Calculated properties

[DFT (PBE)] Pd2Sn (Pnma): energy of formation = -0.5 eV/atom
[DFT (PBE)] F2Mg (Im-3m): energy of formation = -3.4 eV/atom; vs measured: F2Mg (P42/mnm): formation enthalpy = -263.5 kcal/mol (single crystal, 298 K)
[DFT (r2SCAN)] PtBe2 (P4/nmm): energy of formation = -0.5 eV/atom
[HSEsol] SeTe2Th (Cmcm): energy of formation = -1.2 eV/atom
[r2SCANh] BeH6Sr2 (Fm-3m): energy of formation = -0.5 eV/atom
[r2SCAN+rVV10] CdO3V (Pnma): energy of formation = -2.2 eV/atom
[rev-vdW-DF2] Rb2NaGaAs2 (Pmma): energy of formation = -0.4 eV/atom
[DFT (r2SCAN)] Cd4OTi2 (P-3m1): energy of formation = -0.8 eV/atom
[DFT (r2SCAN)] AlH8MgSc (P2): energy of formation = -0.2 eV/atom
[DFT (PBE)] AlB4Cr3 (Pmmm): energy of formation = -0.4 eV/atom
[DFT (r2SCAN)] NiO2Pt (R-3m): energy of formation = -0.9 eV/atom
[DFT (r2SCAN)] LiS2Sc (Cm): energy of formation = -2.0 eV/atom
[DFT (PBE)] CaLa2S4 (I-42d): energy of formation = -2.2 eV/atom
[r2SCAN+rVV10] BiCmBr6 (P-31c): energy of formation = -1.4 eV/atom
[r2SCAN+rVV10] Cl3Mn (R3): energy of formation = -1.4 eV/atom
[DFT (r2SCAN)] Ni3S4Zr (Pm-3n): energy of formation = -0.8 eV/atom